Computed values

crystal, symmetry, case, functional, DD-RSH-CAM formation energy of H_i⁺ at the VBM referenced to H₂ gas [eV]
ZnInGaO₄ (IGZO), #160, hydrogen interstitial, the study of a defect in DD-RSH-CAM (with r2SCAN's lattice and size correction), -2.87
Ag₂PbO₂ (silver plumbite), #15, hydrogen interstitial, the study of a defect in DD-RSH-CAM (with r2SCAN+rVV10's lattice and size correction), -0.99
Ho₂MgTe₄, #227, hydrogen interstitial, the study of a defect in DD-RSH-CAM (with r2SCAN+rVV10's lattice and size correction), 0.85